orthorhombic N2VZr [Pmmn] was studied in DFT (LDA) (remark: doubtful), where its volume per atom equals 10.1 Å^3/atom.
trigonal AsBrCd2 [P3m1] was studied in optB88-vdW (remark: without LO-TO splitting), where its highest phonon wavenumber at q = 0 (without LO–TO splitting) equals 197 cm⁻¹.